First-principles data

Sn5InBeMg2Cu11Te20 in #82; r²SCAN; shear modulus: 22 GPa; Young's modulus: 56 GPa